DFT results

interstitial N at the coincidence interface of RuAl(110) with N-terminated TiN(111), one solute atom per 1.64 nm², matched at 13:21 surface cells, rotated by 11.3°, TiN strained by 1.7% and -1.2%
functional: RPBE
remark: not checked against measurements; an idealized interface, with no sites tried inside the TiN
segregation energy of the most favorable segregation site, with respect to an interstitial site in bulk RuAl (negative for binding): -0.21 eV

interstitial B at a Σ9 (221)[1-10] symmetric tilt grain boundary in CsCl-prototype RuAl, one solute atom per 0.80 nm²
functional: r²SCAN
remark: not checked against measurements
segregation energy of the most favorable segregation site, with respect to an interstitial site in bulk RuAl (negative for binding): -1.78 eV

interstitial C at the coincidence interface of RuAl(110) with Ta-terminated WC-type TaN(0001), most stable interstitial site, one solute atom per 1.51 nm², matched at 6:10 surface cells, rotated by 24.7°, TaN strained by 1.6% and -0.5%
functional: r²SCAN
remark: not checked against measurements; an idealized interface, with no sites tried inside the TaN
energy of the segregated solute minus that of the solute at an interstitial site in bulk RuAl: -1.26 eV